When the (001) surface of BaSrSb in I4/mmm is calculated with RPBE, the adsorption energy of whole NH3 in RPBE is -0.43 eV.

When the (101) surface of Sr2Sb in I4/mmm, #139 is calculated with RPBE, the adsorption energy of whole NH3 in RPBE is -0.60 eV.